DFT (LDA) predicts that an Au(Se) center (4-fold site) in Bi2Se3O10 (space group C2/c) (1 in 6) has a total spin moment ms of the cell of 3 μ_B and a maximum spin magnetic moment on a single atom of 0.463 μ_B.

DFT (r2SCAN) gives Sr4Al2Ge2AsP (space group Pm) a cell volume per atom of 29.3 Å^3/atom.

SevenNet-0 (machine-learned potential) predicts that Co2PdCuO (space group P4/mmm) (remark: doubtful: the cell and its end members may not have kept one structure) has a Pd3CuO–Co3CuO mixing energy (Pm-3m endmembers as reference) of -162.3 meV per atom.

hybrid DFT (HSE06) gives a Pb(P) center (site 1 of 5) in BeP2 (space group C2/c) (1 in 16) a calculated maximum bandgap in the neighbourhood of the Fermi energy of 0.372 eV and a calculated energy gap between occupied and unoccupied states of 0.000 eV.

DFT-PBEsol predicts that a (10-10) slab of TaReSi (space group P-62m) (17.8 Å film) has a surface energy γ of 2.79 J/m^2.

hybrid DFT (HSE06) predicts that a (110) slab of Pd3Se4 (space group C2/m) (10.9 Å film) (remark: doubtful: it includes the strain energy of another functional's geometry) has a surface energy γ of 0.33 J/m^2.

PET-MAD-S 1.6 (machine-learned potential) gives a neutral Sr vacancy in SrCuInS3 (space group Cmcm) (36-atom cell, from the pure elements) a defect formation enthalpy ΔHf of 5.66 eV.

DFT (r2SCAN) gives a (110) slab of ordered YIn0.2Al0.8 (space group P4/mmm) (5.1 Å film) a DOS within ~0.2 eV of EF of 0.703 states/eV per atom.

DFT (r2SCAN) predicts that a neutral v(Se) center (site 2 of 2) in Sc4GeTeSe2 (space group P2/m) (32-atom cell) has an average outward movement of the atoms coordinating the defect site of 0.058 Å and a maximum change in position of a host atom of 0.067 Å.

DFT (r2SCAN) predicts that a Tl(In) center in Mg4Pd3In (space group P4/mmm) (12.5% Tl) has an a of 4.493 Å, a lattice constant c of 6.785 Å, an average nearest-neighbor distance at the 12-coordinate dopant site of 3.020 Å and a relative change in mean atomic volume of 0.133 %.

DFT-PBEsol gives the (100) surface of ZrCoSi (space group Pnma) (12.8 Å film) a DOS within ~0.2 eV of EF of 0.779 states/eV per atom.

DFT (r2SCAN) predicts that GdCuGa3 (space group I4mm) has a DOS within ~0.2 eV of EF of 0.233 states/eV per atom, a spin polarization near the Fermi level of -12.79 % and a maximum spin magnetic moment on a single atom of 6.835 μ_B.

SCAN+rVV10 gives Mg2MnI4Br2 (space group C2/m) an E_form of -1.42 eV atom⁻¹.

SevenNet-0 (machine-learned potential) predicts that YAgSn (space group P6_3mc) has an E_form of -0.64 eV atom⁻¹.

mBEEF predicts that the (010) surface of Ag2HgSiSe3Te (space group Cm) (4.2 Å film) (remark: doubtful: it includes the strain energy of another functional's geometry) has a surface energy γ of 0.21 J/m^2.

PET-OMAD-S+D3(BJ) (machine-learned potential) gives a neutral As(i) center in In5GaAs5Sb (space group Cm) (36-atom cell, from the pure elements) a defect formation enthalpy ΔHf of 2.02 eV.

HISS gives the (100) surface of MgBeSn2As4 (space group I-4) (8.7 Å film) a calculated lowest direct bandgap of 1.426 eV.

v2-sregTM predicts that a two-dimensional (2D) nanosheet of TiS2 (space group R3m) (5 layers) (remark: doubtful: the smearing may have much effect on the result) has an ionization energy of 6.25 eV.

DFT (r2SCAN) gives a (100) slab of Cu2NiO3 (space group Pmmn) (7.9 Å film) (remark: not the ground state) a maximum spin magnetic moment on a single atom of 1.642 μ_B.

vdW-DF predicts that a (100) slab of NbFeGe (space group Pnma) (12.5 Å film) has an E_vac − EF of 4.63 eV.

mBEEF predicts that an As(Se) center (site 2 of 9) in a sheet of HfSn4SSe9 (1 in 18) (remark: doubtful) has a total spin moment ms of the cell of 0.333 μ_B and a maximum spin magnetic moment on a single atom of 0.087 μ_B.

DFT-PBEsol gives a neutral Rh(Al) center in RhPtAl2 (space group Cmmm) (32-atom cell) a DOS within ~0.4 eV of EF of 0.319 states/eV per atom.

DFT-PBEsol predicts that the (100) surface of VMn2Al5 (space group I4/mmm) (9.5 Å film) has an E_vac − EF of 4.53 eV.

WC predicts that a neutral v(La) center in La2Rh3Co2B4 (space group Fmmm) (33-atom cell) has a DOS within ~0.4 eV of EF of 0.332 states/eV per atom.

OFR2 predicts that MgHf5Ir6 (space group Immm) (remark: doubtful: it includes the strain energy of another functional's geometry) has an E_form of -0.91 eV atom⁻¹.

hybrid DFT (HSE06) gives a Hf(Zr) center in Zr2Pd9Ga (space group P4/mmm) (1 in 4) a DOS within ~0.4 eV of EF of 0.171 states/eV per atom.

BLYP gives a (110) slab of Pd3Se (space group Cmcm) (9.1 Å film) (remark: doubtful: it includes the strain energy of another functional's geometry) a surface energy γ of 0.57 J/m^2.

GAM predicts that the (11-20) surface of RbCaCO3F (space group P-6m2) (10.2 Å film) has an E_vac − E_CBM of 1.49 eV.

DFT (r2SCAN) predicts that Pt2Au2Cu3 (space group P-1) has an a of 2.793 Å, a b lattice parameter of 6.032 Å, a lattice constant c of 6.716 Å, a mass density of 16.01 g/cm³, an average nearest-neighbour interatomic distance of 2.616 Å and a shortest nearest-neighbor distance of 2.593 Å.

DD-PBE0 gives MgP2H10O10 (space group P-1) a calculated maximum bandgap in the neighbourhood of the Fermi energy of 9.503 eV and a calculated energy gap between occupied and unoccupied states of 9.503 eV.

DFT (r2SCAN) predicts that a (010) slab of Cd4ZnSeTe4 (space group Cm) (4.5 Å film) has a surface energy γ of 0.24 J/m^2.

DFT (LDA) predicts that a (001) slab of Ta2MoGe2Si4 (space group C2) (19.8 Å film) has an E_vac − EF of 4.42 eV.